Computed values

DFT-PBEsol predicts that diffusion of the pair of substitutional Cu and a vacancy on Si sites along the (211) twin boundary in C11b WSi2 (remark: not checked against measurements) has a segregation energy from the same defect in bulk WSi2 (negative if bound) of -1.33 eV.